Computed values

[DFT-PBEsol] Ca₂VO₄ (I-42d), ↑↓↑↓ spin stacking of (001) planes: volume = 14.7 Å3/atom
[DFT-HSE06] MoCo₄Al₅ (P4/mmm): volume = 11.8 Å3/atom